a-In–Ga–Zn–O with cation ratio In:Ga:Zn = 1:3:2, Ga atom (bonded to 4 O; 3.60 Å from the defect) at an O vacancy holding one H (charge -1; as H on metal; the missing O was bonded to 2 Ga and 1 Zn; nearest metals Ga at 1.6 Å, Zn at 1.7 Å, Ga at 1.9 Å, Ga at 2.9 Å and Zn at 3.4 Å) / HSE06 on r²SCAN geometries (remark: such values missed their lab check; a learned potential made the glass; it may ionize in a larger cell; metals trap two of the electrons, and in HSE06 such forms are almost never as stable as charge +1) / quadrupole coupling C_Q of ⁷¹Ga: 19.5 MHz
amorphous In-Ga-O with In:Ga = 1:2, Ga atom (bonded to 4 O at 1.82 to 1.92 Å) (the higher in coupling of 2 such), defect-free, quenched sample 6 / r2SCAN (remark: such values missed their lab check; a learned potential made the glass) / quadrupole coupling C_Q of ⁷¹Ga: 22.2 MHz / field-gradient asymmetry η: 0.36
amorphous In-Ga oxide (In:Ga = 1:5), Ga atom (neighbours O at 1.78, 1.82, 1.89 and 1.94 Å; nearest metal Ga at 2.66 Å; 3.71 Å from the defect) at an O vacancy (charge +2; the missing O was bonded to 2 In and 2 Ga; nearest metals Ga at 1.7 Å, Ga at 2.2 Å, In at 2.5 Å, In at 2.9 Å and Ga at 3.1 Å) / r2SCAN (remark: such values missed their lab check; a learned potential made the glass; includes a lasting rearrangement of the glass) / quadrupole coupling C_Q of ⁷¹Ga: -25.5 MHz / field-gradient asymmetry η: 0.84
amorphous In-Ga-Zn oxide (In:Ga:Zn = 1:2:1), Ga atom (bonded to 4 O; 3.97 Å from the defect) at an O vacancy (charge 0; the missing O was bonded to 1 In and 2 Ga; nearest metals Ga at 1.6 Å, In at 1.9 Å, Ga at 2.4 Å, Zn at 2.8 Å and In at 3.6 Å) / HSE06 on r²SCAN geometries (remark: such values missed their lab check; a learned potential made the glass) / quadrupole coupling C_Q of ⁷¹Ga: -18.6 MHz
a-InGaZnO4 obtained at a quenching rate of 3 K ps⁻¹, Ga atom (neighbours O at 1.81, 1.84, 1.85 and 1.91 Å; nearest metal In at 3.10 Å; 2.43 Å from the defect) at interstitial H (charge +1; as a hydroxyl; nearest metals Ga at 2.4 Å, Zn at 2.5 Å, In at 2.9 Å, Zn at 3.0 Å and Ga at 3.3 Å) / r2SCAN (remark: such values missed their lab check; a learned potential made the glass; the sign means little, as η is near 1) / quadrupole coupling C_Q of ⁷¹Ga: -16.3 MHz / field-gradient asymmetry η: 0.92
a-In–Ga–Zn–O with cation ratio In:Ga:Zn = 2:3:1, Ga atom (bonded to 5 O at 1.85 to 2.05 Å), defect-free, quenched sample 3 / r2SCAN (remark: such values missed their lab check; a learned potential made the glass) / quadrupole coupling C_Q of ⁷¹Ga: 7.1 MHz / field-gradient asymmetry η: 0.31
amorphous Ga-Zn-O with Ga:Zn = 5:1, Ga atom (bonded to 4 O at 1.80 to 1.88 Å), defect-free, quenched sample 6 / HSE06 on r²SCAN geometries (remark: such values missed their lab check; a learned potential made the glass) / quadrupole coupling C_Q of ⁷¹Ga: -12.3 MHz
amorphous In-Ga-O with In:Ga = 2:1, Ga atom (bonded to 5 O; to 6 O without the defect; 2.09 Å from the defect) at an O vacancy (charge 0; the missing O was bonded to 1 In and 2 Ga; nearest metals Ga at 1.5 Å, In at 2.1 Å, Ga at 2.1 Å, In at 3.0 Å and In at 3.5 Å) / LAK on r²SCAN geometries (remark: such values missed their lab check; a learned potential made the glass) / quadrupole coupling C_Q of ⁷¹Ga: -18.2 MHz
amorphous In-Ga-Zn oxide (In:Ga:Zn = 1:4:1), Ga atom (bonded to 4 O at 1.82 to 1.90 Å) (the higher in coupling of 2 such), defect-free, quenched sample 7 / HSE06 on r²SCAN geometries (remark: such values missed their lab check; a learned potential made the glass) / quadrupole coupling C_Q of ⁷¹Ga: 12.8 MHz
amorphous Ga-Zn oxide (Ga:Zn = 2:1), Ga atom (bonded to 4 O; 3.67 Å from the defect) at an O vacancy (charge 0; the missing O was bonded to 2 Ga and 1 Zn; nearest metals Ga at 1.5 Å, Ga at 1.7 Å, Zn at 2.6 Å, Zn at 3.2 Å and Ga at 3.6 Å) / LAK on r²SCAN geometries (remark: such values missed their lab check; a learned potential made the glass) / quadrupole coupling C_Q of ⁷¹Ga: 11.5 MHz
a-In–Ga–Zn–O with cation ratio In:Ga:Zn = 3:1:1, Ga atom (bonded to 4 O; 3.85 Å from the defect) at an O vacancy with one H 2.2 Å away (charge -1; as H on metal; the missing O was bonded to 4 In; the metals nearest to the vacant site are In at 1.8 Å, In at 2.0 Å, In at 2.4 Å, In at 2.6 Å and In at 3.7 Å) / r2SCAN (remark: such values missed their lab check; a learned potential made the glass; it may ionize in a larger cell; metals trap two of the electrons, and in HSE06 such forms are almost never as stable as charge +1) / quadrupole coupling C_Q of ⁷¹Ga: 22.8 MHz / field-gradient asymmetry η: 0.70
Ga2O3 in the amorphous phase, Ga atom (bonded to 5 O; 2.94 Å from the defect) at an O vacancy with one H 2.3 Å away (charge -1; as H on metal; the missing O was bonded to 3 Ga; the metals nearest to the vacant site are Ga at 1.0 Å, Ga at 1.7 Å, Ga at 3.0 Å, Ga at 3.5 Å and Ga at 3.6 Å) / r2SCAN (remark: such values missed their lab check; a learned potential made the glass; metals trap two of the electrons; includes a lasting rearrangement of the glass) / quadrupole coupling C_Q of ⁷¹Ga: -8.3 MHz / field-gradient asymmetry η: 0.63
a-In–Ga–Zn–O with cation ratio In:Ga:Zn = 10:1:1, Ga atom (bonded to 5 O at 1.84 to 2.21 Å), defect-free, quenched sample 7 / HSE06 on r²SCAN geometries (remark: such values missed their lab check; a learned potential made the glass) / quadrupole coupling C_Q of ⁷¹Ga: 19.7 MHz
amorphous Ga-Zn-O with Ga:Zn = 1:2, Ga atom (bonded to 5 O; 3.68 Å from the defect) at interstitial H (charge +1; as a hydroxyl; nearest metals Zn at 2.3 Å, Zn at 2.5 Å, Ga at 2.6 Å, Zn at 2.8 Å and Ga at 2.9 Å) / HSE06 on r²SCAN geometries (remark: such values missed their lab check; a learned potential made the glass; includes a lasting rearrangement of the glass) / quadrupole coupling C_Q of ⁷¹Ga: -26.9 MHz
amorphous In-Ga-Zn oxide (In:Ga:Zn = 3:2:1), Ga atom (bonded to 4 O at 1.83 to 1.88 Å) (the higher in coupling of 2 such), defect-free, quenched sample 3 / r2SCAN (remark: such values missed their lab check; a learned potential made the glass; the sign means little, as η is near 1) / quadrupole coupling C_Q of ⁷¹Ga: 18.5 MHz / field-gradient asymmetry η: 1
amorphous In-Ga-O with In:Ga = 1:1, Ga atom (bonded to 4 O; 2.50 Å from the defect) at interstitial H (charge +1; as a hydroxyl; nearest metals Ga at 2.5 Å, In at 2.7 Å, In at 2.7 Å, Ga at 2.8 Å and In at 3.1 Å) / r2SCAN (remark: such values missed their lab check; a learned potential made the glass) / quadrupole coupling C_Q of ⁷¹Ga: -19.6 MHz / field-gradient asymmetry η: 0.28